When a neutral Te(S) center in SSeTe2Zn4 (Cm) (32-atom supercell) is calculated with HSE06@PBE, the calculated widest band gap in the vicinity of the Fermi level is 1.923 eV and the calculated HOMO-LUMO gap is 1.923 eV.
When Zn$_3$CdSe$_4$ (#121) is calculated with HSE06 (remark: doubtful: it includes the strain energy of another functional's geometry), the ΔE$_{mix}$ vs. P4/nmm ZnSe and P4/nmm CdSe is 23.78 meV per atom.